Calculated properties

| Compound | Symmetry | Method | Light transmittance τ_v of a 10 nm layer [%] | Energy width ΔE of the hyperbolic window [eV] | Mean imaginary part of the interband dielectric function from 800 to 2500 nm |
|---|---|---|---|---|---|
| LaSc4S6 (lanthanum scandium sulfide) | #63 | r²SCAN | 83 | 0.36 | 11 |
| Ni2Cu intermetallic | #164 | r²SCAN | 24 | 0.00 | 33 |
| Sr4InS5 | I4 | r2SCAN+rVV10 | 79 | 0.72 | 0.00 |
| Zr2Al3C4 (zirconium aluminum carbide) | #194 | r²SCAN | 40 | 0.95 | 0.66 |